{"compound": "rhombohedral InSe", "system": "O-on-Se substitution (O(Se)), on the 3a site with 3 In neighbours at a mean 2.65 Å, with the pure elements as reservoirs", "method": "HSE06", "remark": "not checked against measurements", "formation energy ΔEf with the Fermi level at the center of the bandgap [eV]": -0.75, "preferred defect charge q with the electron chemical potential at mid-gap [e]": 0.00, "charge-state 0 formation energy (EF at the VB maximum) [eV]": -0.75}
{"compound": "zinc-blende CdS", "space_group": "F-43m", "system": "interstitial B, with the pure elements as reservoirs", "method": "rev-vdW-DF2 with HSE06 band edges", "remark": "a lower state may be missing; an unsure finite-size correction; not checked against measurements", "formation energy ΔEf with the Fermi level at the center of the bandgap [eV]": 1.97, "preferred defect charge q with the electron chemical potential at mid-gap [e]": 3}
{"compound": "cubic AlSb", "system": "S-on-Sb substitution (S(Sb)), with the pure elements as reservoirs", "method": "rev-vdW-DF2 with HSE06 band edges", "remark": "not checked against measurements", "formation energy ΔEf with the Fermi level at the center of the bandgap [eV]": -0.61, "preferred defect charge q with the electron chemical potential at mid-gap [e]": 1}
{"compound": "YAG (Al5Y3O12)", "system": "Ni-on-Al substitution (Ni(Al)), on the 16a site with 6 O neighbours at a mean 1.92 Å, with the pure elements as reservoirs", "method": "rev-vdW-DF2 with HSE06 band edges", "remark": "not checked against measurements", "formation energy ΔEf with the Fermi level at the center of the bandgap [eV]": 6.45, "preferred defect charge q with the electron chemical potential at mid-gap [e]": -1}
{"compound": "c-Si", "system": "N at an interstitial site (N(i)), with the pure elements as reservoirs", "method": "rev-vdW-DF2 with HSE06 band edges", "remark": "a lower state may be missing; not checked against measurements", "formation energy ΔEf with the Fermi level at the center of the bandgap [eV]": 1.22, "preferred defect charge q with the electron chemical potential at mid-gap [e]": 0.00}
{"compound": "c-BAs", "system": "N at an interstitial site (N(i)), with the pure elements as reservoirs", "method": "HSE06", "remark": "a lower state may be missing; not checked against measurements", "formation energy ΔEf with the Fermi level at the center of the bandgap [eV]": 3.76, "preferred defect charge q with the electron chemical potential at mid-gap [e]": 0.00, "charge-state +1 formation energy (EF at the VB maximum) [eV]": 3.10, "charge-state 0 formation energy (EF at the VB maximum) [eV]": 3.76, "charge-state -1 formation energy (EF at the VB maximum) [eV]": 4.73}
{"compound": "As2Se3", "space_group": "C2/m, monoclinic", "system": "C-on-As substitution (C(As)), on the 4i site with 3 Se neighbours at a mean 2.47 Å, with the pure elements as reservoirs", "method": "HSE06", "remark": "not checked against measurements", "formation energy ΔEf with the Fermi level at the center of the bandgap [eV]": 3.03, "preferred defect charge q with the electron chemical potential at mid-gap [e]": 1, "charge-state +1 formation energy (EF at the VB maximum) [eV]": 2.52, "charge-state -1 formation energy (EF at the VB maximum) [eV]": 3.90}
{"compound": "A-La2O3", "system": "Se-on-O substitution (Se(O)), on the 1a site with 6 La + 6 O neighbours at a mean 2.94 Å, with the pure elements as reservoirs", "method": "HSE06", "remark": "not checked against measurements", "formation energy ΔEf with the Fermi level at the center of the bandgap [eV]": 2.92, "preferred defect charge q with the electron chemical potential at mid-gap [e]": 0.00, "charge-state 0 formation energy (EF at the VB maximum) [eV]": 2.92}